a (10-10)-oriented NbAu2 surface (P6/mmm, hexagonal) (film thickness 12.0 Å) was studied in DFT-HSE06 (remark: doubtful: it includes the strain energy of another functional's geometry), where its E_surf equals 2.16 J m⁻².
Within DFT-r2SCAN, a (110)-oriented SrCa2Au3 surface (P4/mmm, tetragonal) (film thickness 7.7 Å) is found to have an E_surf of 0.67 J m⁻².
a (100)-oriented Pu2Ni2Sn surface (P4/mbm, tetragonal) (film thickness 10.5 Å) was studied in optPBE-vdW (remark: not the ground state; doubtful: it includes the strain energy of another functional's geometry), where its E_surf equals 1.37 J m⁻².
Within HISS+SOC, the (100) surface of Nb2WSi2 (P4/mbm) (9.8 Å film) (remark: doubtful: it includes the strain energy of another functional's geometry) is found to have an E_surf of 2.77 J m⁻².
Within r2SCAN+rVV10, a (100)-oriented Ru2NiCuAl4 surface (I4mm, tetragonal) (film thickness 8.0 Å) (remark: doubtful: it includes the strain energy of another functional's geometry) is found to have an E_surf of 2.34 J m⁻².
a (100)-oriented YPtAu2 surface (I4/mmm, tetragonal) (film thickness 4.1 Å) was studied in DFT-r2SCAN, where its E_surf equals 1.33 J m⁻².
a (100)-oriented Zr3CP surface (Cmcm, orthorhombic) (film thickness 6.9 Å) was studied in BLYP (remark: doubtful: it includes the strain energy of another functional's geometry), where its E_surf equals 2.01 J m⁻².
a (110)-oriented RbAgC2 surface (P4/mmm, tetragonal) (film thickness 18.9 Å) was studied in DFT-HSE06, where its E_surf equals 0.13 J m⁻².
Within DFT-PBEsol, a (010)-oriented La3In2Ga2 surface (C2/m, monoclinic) (film thickness 4.1 Å) is found to have an E_surf of 1.03 J m⁻².
Within PET-OMAD-S (machine-learned potential), a (10-10)-oriented Ti3Nb3Ge2Si surface (P-62m, hexagonal) (film thickness 17.7 Å) is found to have an E_surf of 2.26 J m⁻².
a (11-20)-oriented CaPtP surface (P-6m2, hexagonal) (film thickness 22.1 Å) was studied in DFT-PBEsol, where its E_surf equals 1.33 J m⁻².
Within vdW-DF2, a (11-20)-oriented ordered MnCoSi0.5Ge0.5 surface (P-6m2, hexagonal) (film thickness 4.0 Å) (remark: doubtful: it includes the strain energy of another functional's geometry) is found to have an E_surf of 1.10 J m⁻².
a (11-20)-oriented Ti4InSiC2 surface (P-6m2, hexagonal) (film thickness 4.6 Å) was studied in r2SCAN+SOC (remark: doubtful: it includes the strain energy of another functional's geometry), where its E_surf equals 2.35 J m⁻².
The (11-20) surface of LaAuAsH (P3m1) (6.5 Å film) was studied in DFT-PBEsol, where its E_surf equals 0.90 J m⁻².
Within MS-B86bl, a (001)-oriented Sc2ZrN3 surface (Immm, orthorhombic) (film thickness 9.5 Å) (remark: doubtful: it includes the strain energy of another functional's geometry) is found to have an E_surf of 2.59 J m⁻².
a (10-10)-oriented CoPt5 surface (P-62m, hexagonal) (film thickness 12.3 Å) was studied in WC (remark: doubtful: it includes the strain energy of another functional's geometry), where its E_surf equals 2.41 J m⁻².
The (010) surface of R-Nb2O5 (C2/m) (9.6 Å film) was studied in N12 (remark: doubtful: it includes the strain energy of another functional's geometry), where its E_surf equals 0.74 J m⁻².
a (101)-oriented Ti3Ru2Au surface (P4/mmm, tetragonal) (film thickness 11.6 Å) was studied in WC (remark: doubtful: it includes the strain energy of another functional's geometry), where its E_surf equals 2.36 J m⁻².
a (010)-oriented TaW surface (P-1, triclinic) (film thickness 10.5 Å) was studied in EAM (force field), where its E_surf equals 2.68 J m⁻².
a (110)-oriented AgSn4Sb5 surface (I4/mmm, tetragonal) (film thickness 12.0 Å) was studied in PET-OMat-S (machine-learned potential), where its E_surf equals 0.19 J m⁻².
Within DFT-HSE06, a (11-20)-oriented TlAsF6 surface (R-3, rhombohedral) (film thickness 7.6 Å) is found to have an E_surf of 0.06 J m⁻².
The (110) surface of Mg2La8In (C2/m) (10.4 Å film) was studied in PET-OMat-S (machine-learned potential), where its E_surf equals 0.69 J m⁻².
Within DFT-HSE06, a (100)-oriented Ta2SnSe4 surface (Imm2, orthorhombic) (film thickness 6.8 Å) (remark: doubtful: it includes the strain energy of another functional's geometry) is found to have an E_surf of 0.89 J m⁻².
Within PET-OMAD-S (machine-learned potential), the (11-20) surface of YHf2N3 (P-3m1) (8.1 Å film) is found to have an E_surf of 2.60 J m⁻².
Within DFT-HSE06, a (100)-oriented LiCaBi surface (Pnma, orthorhombic) (film thickness 11.5 Å) is found to have an E_surf of 0.85 J m⁻².
a (10-10)-oriented SrNiCu2Ga4 surface (R-3m, rhombohedral) (film thickness 4.7 Å) was studied in HSE03 (remark: doubtful: it includes the strain energy of another functional's geometry), where its E_surf equals 0.94 J m⁻².
a (010)-oriented KNa2P surface (Pmmn, orthorhombic) (film thickness 6.4 Å) was studied in vdW-DF3-opt2 (remark: doubtful: it includes the strain energy of another functional's geometry), where its E_surf equals 0.36 J m⁻².
Within DFT-PBEsol, a (010)-oriented InAl2N3 surface (Imm2, orthorhombic) (film thickness 14.6 Å) is found to have an E_surf of 2.29 J m⁻².
Within DFT-HSE06, a (100)-oriented ScRu4Sn3 surface (I4/mmm, tetragonal) (film thickness 6.7 Å) (remark: doubtful: it includes the strain energy of another functional's geometry) is found to have an E_surf of 1.81 J m⁻².
Within DFT-PBEsol, a (10-10)-oriented V2WB6 surface (P6/mmm, hexagonal) (film thickness 18.1 Å) is found to have an E_surf of 2.89 J m⁻².
a (101)-oriented Ca4AlSn3 surface (I4/mcm, tetragonal) (film thickness 5.3 Å) was studied in PET-OMat-S (machine-learned potential), where its E_surf equals 0.63 J m⁻².
a (110)-oriented LaSc2Al3 surface (P4/mmm, tetragonal) (film thickness 7.3 Å) was studied in DFT (LDA) (remark: doubtful: it includes the strain energy of another functional's geometry), where its E_surf equals 1.36 J m⁻².